{"compound": "vacuum-separated HfO2 (101) slab containing 6 cation planes and constructed from the tetragonal structure (space group P42/nmc)", "system": "indexed on a 3.6 × 3.6 × 5.2 Å cell, with 2 H2O taken up on each face, doped with 1 Ti for Hf per 45 Å² cell, dopants in the outermost cation layer at the face with the lower vacuum level before doping", "method": "r2SCAN on r2SCAN+rVV10 geometries", "remark": "not checked against measurements; includes the doped film's leaving its phase", "solution energy (taking up rutile TiO2 and giving off monoclinic HfO2) [eV per Ti]": -0.488}
{"compound": "substrate-free Hf0.5Zr0.5O2 film with a thickness of 6 cation layers, cut parallel to the (010) plane of the polar Pca21 crystal", "system": "polar axis c, Hf and Zr in alternate planes, 2×1 cell, bare, doped with 1 Ti for Hf per 53 Å² cell, dopants in the second cation layer", "method": "one-shot HSE06 on r2SCAN+rVV10 orbitals and geometries", "remark": "not checked against measurements", "solution energy (taking up rutile TiO2 and giving off monoclinic HfO2) [eV per Ti]": -0.323}
{"compound": "freestanding (110)-oriented rutile SnO2 (P42/mnm) film 6 cation layers thick", "system": "2×1 cell, bare, 1 Ti_Sn per 43 Å² cell, dopants in the second cation layer", "method": "r2SCAN on r2SCAN+rVV10 geometries", "remark": "not checked against measurements", "solution energy (taking up rutile TiO2 and giving off rutile SnO2) [eV per Ti]": 0.233, "change on doping in the vacuum-level step (face near the dopants minus far face) [eV]": 0.16}